second transition state in the aqueous cleavage of the Si-O bond of Si(OH)-O at a bridgehead of the cage Si(OSiH2O)3SiH (a cluster model of SiO2) by OH⁻, 3 further explicit waters, etchant at 1 mol/L, associative path; at this point: Si-O breaks by B3LYP-D4/C-PCM => length of the Si–O bond to the leaving group 2.328 angstrom, magnitude of the imaginary frequency ν‡ 187 cm⁻¹